Formula & Symmetry & Case & Method & Remark & Result \\
\hline
MgAu$_{4}$In & No. 65 & - & r2SCAN meta-GGA & - & ρ 14.03 g/cc; energy above the convex hull of competing phases 36 meV atom⁻¹; cohesive energy of the solid 3.30 eV atom⁻¹; density of states at the Fermi level 0.29 per eV per atom \\
MoPt$_{2}$Si$_{3}$ & No. 26 & - & DFT (PBEsol) & - & lowest principal resistivity ρ$_{min}$ at 300 K (phonon scattering only) 15.63 μΩ·cm; ratio of the resistivity along the least conductive direction to that along the most conductive 2.80; electron-phonon resistivity at 77 K in the Ziman approximation 3.15 μΩ·cm; relative temperature coefficient of the electron-phonon resistivity, d(ln ρ)/dT, at 300 K 0.377 % per K; electron mean free time in the Drude model at 300 K 18.4 fs; DFT-PBEsol intraband plasma frequency 3.55 eV \\
fresnoite-type Tl$_{2}$V$_{3}$O$_{8}$ & - & - & r²SCAN+U & - & ρ 5.29 g/cc; energy above the convex hull of competing phases -16 meV atom⁻¹ \\
(105)-oriented CaIr$_{2}$Si$_{2}$ surface & No. 139 & - & r2SCAN meta-GGA & - & γ$_{surf}$ 1.60 J/m² \\
CuGa3P2Se2 & P-4m2 & - & HSE06 hybrid DFT & - & calculated electronic band gap 1.63 eV \\
PbGeS$_{2}$ & No. 160 & - & r²SCAN+rVV10 with the gap of HSE06, with independent particles & - & extinction coefficient k of the film at 193 nm 1.97; thin-film refractive index (n) at λ = 193 nm 0.96 \\
Hf$_{2}$ZrN & No. 20 & - & r2SCAN meta-GGA & - & ΔE$_{f}$ -1.05 eV atom⁻¹ \\
SrMg$_{9}$Al$_{3}$ & No. 12 & - & DFT (PBEsol) & - & B$_{0}$ 42 GPa \\
LiCu$_{2}$Si & No. 225 & - & phonons alone in PBEsol, at 300 K & - & electron MFP at 300 K 18.7 nm \\
Tb$_{4}$Fe$_{29}$Si$_{5}$ & No. 12 & - & r2SCAN meta-GGA & - & average volume per atom 13.5 Å³/atom \\
Ge$_{5}$As$_{2}$Te$_{8}$ & No. 164 & - & r²SCAN+rVV10 & only rough, in a semimetal & ratio of the second-largest to the largest principal plasma energy 1 \\
FeCo$_{10}$B$_{3}$ & No. 225 & - & r2SCAN meta-GGA & - & B$_{0}$ 224 GPa \\
(11-20)-oriented In$_{6}$Pb surface & No. 148 & - & r2SCAN meta-GGA & - & γ$_{surf}$ 0.35 J/m² \\
vacancy-ordered double perovskite cesium hexachlorotungstate(IV) & - & - & r²SCAN+rVV10 & - & elastic shear modulus 6 GPa; E-modulus 17 GPa \\
Zr$_{2}$ZnIn$_{3}$ & No. 65 & - & isotropic Eliashberg theory in r²SCAN & - & superconducting critical temperature T$_{c}$ (isotropic Migdal–Eliashberg, r2SCAN, with any spin–orbit coupling correction) 0.0 K \\
Ca2(O2)F2 & C2/m & - & r2SCAN meta-GGA & - & B$_{0}$ 94 GPa \\
Li$_{4}$Ti$_{2}$O$_{5}$ & No. 65 & - & r²SCAN+DMFT at 600 K with no U on the anions & - & conductivity spectral weight from 0 to 0.5 eV in DMFT, normalised to its band-theory value 78 %; T$_{vis}$ of a 10 nm film from DMFT 92 %; DMFT solar absorptance of a flat metal surface 59 %; DMFT absorption coefficient at 633 nm 15.3 per μm; DMFT-calculated reflectivity R at λ = 633 nm 26 %; paramagnetic gap from the DMFT optics calculation 0.0 eV \\
Tl6Si2O7 & P-3 & (21-30) surface & r2SCAN meta-GGA & - & γ$_{surf}$ 0.20 J/m² \\
Sb$_{3}$AsTe$_{6}$ & No. 8 & - & r²SCAN+D4 with independent particles and HSE06's gap, at long wavelengths & - & static birefringence Δn (IPA) 0.860; static refractive index in the independent-particle approximation 6.20 \\
magnesium tantalate (MgTa$_{2}$O$_{6}$) & No. 136 & - & r²SCAN with independent particles and HSE06's gap & - & Abbe number 29.5; difference in optical absorption threshold between polarizations 0.02 eV; IPA optical dielectric constant 4.40; theoretical maximum solar cell efficiency for a film 500 nm thick 0.0 %; abs. coeff. (589 nm) 0.00 per μm \\
Li$_{4}$V$_{3}$OF$_{11}$ & No. 1 & - & r²SCAN+U & - & ρ 3.41 g/cc; energy above the convex hull of competing phases 36 meV atom⁻¹ \\
ZrSnTe$_{4}$ & No. 36 & - & HSE06 hybrid DFT & - & calculated electronic band gap 0.52 eV \\
Rb$_{2}$ZrSi$_{3}$O$_{9}$ & No. 176 & - & HSE06 hybrid DFT & - & calculated min. direct gap 6.90 eV; calculated band gap including spin-orbit coupling 6.66 eV \\
Mg$_{2}$Sn$_{3}$O$_{8}$ & No. 186 & - & Slack's formula on r²SCAN's elastic constants & - & phonon thermal conductivity at T = 300 K (Slack model) 3.9 W/m·K \\